First-principles data

formula	space group	case	method	remark	result
orthorhombic SnSiO₄	Pnc2, no. 30	-	PBE+D3	-	average electron effective mass 0.27 m_0
orthorhombic WVO₄(100) slab	Cmmm, no. 65	13.2 Å film	PBEsol	not the ground state	calculated electronic band gap 0.00 eV
Cr₂ICl₂Br₃	-	isolated sheet	MS2	doubtful: the cell and its end members may not have kept one structure	ΔE_mix vs. isostructural 2D Cr₂Cl₃Br₃ and 2D Cr₂I₃Br₃ -1.738 meV atom⁻¹
KCrS2	R-3m	(11-20) surface, 5.4 Å film	r2SCAN	-	magnetization M 0.58 μB/atom
Hf₃TaTeSe₇	-	isolated sheet	PBE	-	a-axis length 6.431 Å; lattice parameter b 7.434 Å; mean distance to the closest neighbouring atom 2.661 Å; thickness d from the bottommost to the topmost atom 3.512 Å; average bond length from Te to its 3 closest atoms 2.896 Å
monoclinic VMoPt₄(100) slab	C2/m, no. 12	12.6 Å film	PBE	-	work function φ 5.36 eV
orthorhombic PdPtSn₈(100) slab	C222, no. 21	12.9 Å film	PBE	-	DOS near EF (about ±0.2 eV) 0.526 states/eV per atom
HfZrO4	P-421m	-	r2SCAN	-	a-axis length 4.853 Å; lattice parameter c 6.478 Å; mass per unit volume 7.265 g/cc; mean distance to the closest neighbouring atom 2.092 Å; separation of the closest pair of atoms 2.090 Å
Ru2GaP	P21	(100) surface, 14.3 Å film	PBEsol	doubtful: it includes the strain energy of another functional's geometry	specific surface energy 2.26 J m⁻²
orthorhombic KLaTi₂O₆	Amm2, no. 38	-	PBE	-	a-axis length 7.860 Å; lattice parameter b 5.586 Å; lattice parameter c 5.606 Å; mass per unit volume 4.989 g/cc; mean distance to the closest neighbouring atom 2.066 Å; average bond length from K to its 12 closest atoms 2.873 Å
GeSn3Si2N8	Pm	-	PBE	-	average bond length from Si to its 4 closest atoms 1.781 Å; average bond length from Sn to its 4 closest atoms 2.030 Å
cubic rubidium hexafluoronickelate(IV) (Rb₂NiF₆)	Fm3̄m, no. 225	(110) face, 8.9 Å film	PBE	-	electron affinity (EA) 6.28 eV